Calculations on Sc3MgIr4 in Im-3m, #229 with r2SCAN, with independent particles yield an imaginary part of the film's refractive index at 365 nm of 1.51 and a n (film, λ = 365 nm) of 2.71. With r2SCAN with the gap of HSE06, with independent particles, we obtain for half-Heusler ZrCoAs an imaginary part of the film's refractive index at 365 nm of 2.66 and a n (film, λ = 365 nm) of 4.68.